Compound; Symmetry; System; Functional; Remark; Result
monoclinic hafnium oxide; P21/c, monoclinic; O monovacancy complexed with Sc replacing Hf (V_O–Sc_Hf), charge +2, spin 1/2, on the O site with 3 Hf at a mean 2.08 Å, about C1 symmetry, nucleus: Hf with 7 O at 2.03 to 2.23 Å, 2.19 Å from the atom with the most spin; PBEsol on HSE06 geometries; -; ∫(ρ↑ − ρ↓) dV over the atom's Voronoi cell -0.007 electrons
Ni2Al3; P-3m1, trigonal; F bound to the Al vacancy, most stable of the nonequivalent Al vacancy sites; PBEsol on rescaled r2SCAN geometries; "not checked against measurements; includes the vacancy's move to another kind of site"; "common logarithm of the vacancy content per matrix atom that puts half of the F in F–vacancy complexes at 100 °C -12.1; common logarithm of the vacancy content per matrix atom that puts half of the F in F–vacancy complexes at 400 °C -7.1; common logarithm of the vacancy content per matrix atom that puts half of the F in F–vacancy complexes at 800 °C -4.7"
amorphous In-Ga mixed oxide with a molar In-to-Ga ratio of 2:1; -; "Ga atom (neighbours O at 1.85, 1.86 and 1.88 Å; H at 1.59 Å; nearest metal Ga at 3.04 Å; 1.59 Å from the defect) at an O vacancy with one H 2.7 Å away (charge 0; as H on metal; the missing O was bonded to 2 In and 2 Ga; the metals nearest to the vacant site are In at 1.9 Å, Ga at 2.1 Å, In at 2.2 Å, Ga at 2.5 Å and Ga at 3.6 Å)"; LAK on r2SCAN geometries; "not checked against measurements; a learned potential made the glass; the isotropic part lacks core polarization; this form is never the stable one in HSE06"; "isotropic component of the ⁶⁹Ga hyperfine coupling tensor 56.6 MHz; smallest-magnitude principal value of the ⁶⁹Ga hyperfine tensor 48.1 MHz; intermediate-magnitude ⁶⁹Ga A-tensor principal component 48.5 MHz; principal ⁶⁹Ga HFCC (largest in magnitude) 73.3 MHz"
hydroxylated hexagonal La2O3(0001), with 10.0 OH per nm²; -; those unreacted O-H bonds that were held in place (4 per cell) around the step O-H* + HfCl4 → O-HfCl3* + HCl, 1.2 nm² cell; finite-field PBEsol; "not checked against measurements; one of several forms of this termination; each bond is taken as a local mode"; total IR intensity of their stretching modes before the reaction step (electric field normal to the surface) 34 km/mol
K atom dissolved interstitially in amorphous Ta40W35Si25; -; relaxed from the largest voids, site-averaged; DFT-r2SCAN; a learned potential made the glass; "K Bader charge in the transition state for the lowest-barrier migration hop 0.40 e; VB(K) at the TS of the lowest-Ea hop 13.1 Å^3; local magnetic moment of K at the transition state of the lowest-barrier jump 0 μ_B; nearest-neighbour distance of K at the saddle point of the lowest-barrier hop 2.51 Å"
beta-Ga2O3; C2/m; Mo on Ga's site, on the Ga site with 6 O neighbours at a mean 2.00 Å, net spin 1 μB at charge +2 and 2 μB at charge +1; HISS; this method missed its lab check; "transition level ε(2+/1+) measured from the VBM 2.38 eV; transition level ε(2+/1+) measured down from the CBM 3.01 eV"
amorphous ZrO2 film on amorphous Al2O3; -; "O atom (bonded to 3 Zr at 2.09 to 2.21 Å; 2.5 Å from the defect's centre; 2.7 Å into the amorphous ZrO2 from the interface) at an O vacancy (charge -2; 4.2 Å into the amorphous ZrO2 from the interface) in a stack"; PBEsol ΔSCF on HSE06 geometries; "atoms' shifts narrowly missed their lab check; one small model of the interface"; "O 1s core-level shift with respect to the mean binding energy in the interior of a-ZrO2 without the defect -0.52 eV; ΔE_init(O 1s) relative to the mean binding energy inside defect-free a-ZrO2 -0.38 eV; ΔBE(O 1s), final-state component, w.r.t. avg. BE inside defect-free a-ZrO2 -0.14 eV"
bare (111)-oriented copper surface; -; "C atom (bonded to 3 H and N; one of 4 alike) of intact adsorbed Mo(NtBu)2(NMe2)2, 0.67 nm⁻² coverage"; RPBE ΔSCF on r2SCAN+rVV10 geometries; not checked against measurements; core-level C 1s binding-energy shift (relative to C bonded to 3 H and N in gaseous Mo(NtBu)2(NMe2)2, after adding the adsorbate-free surface's work function) -0.57 eV